Calculated properties

A neutral Rb vacancy (6-fold site) in Rb4PbBr6 in R-3c (44-atom cell) was studied in DFT-r2SCAN, where its total magnetization of the cell equals 1 μ_B and its maximum site-projected spin moment equals 0.072 μ_B.
Within DFT-PBEsol, neutral antisite Cu on the Sc sublattice in CaSc2Cu9 in C2/m, no. 12 (36-atom cell) (remark: doubtful: the k-mesh, or the interpolation on it, may be too coarse) is found to have a density of states N(E) averaged over approximately E_F ± 0.4 eV of 0.566 states/eV per atom.
Within optB86b-vdW+U+SOC, a sheet of U2O4BrCl is found to have a total magnetic moment per atom of 0.2 μB per atom.
Within OFR2, CrRh3 in Pm-3m, no. 221 is found to have a total magnetic moment per atom of 0.4 μB per atom.